With optB88-vdW//rev-vdW-DF2, we obtain for CH2CHCCH* dissociation to CHCHCCH* + H* at the (100) surface of rhodium (remark: not checked against measurements) a surface reaction energy ΔE, each adsorbate in its own cell of -0.07 eV.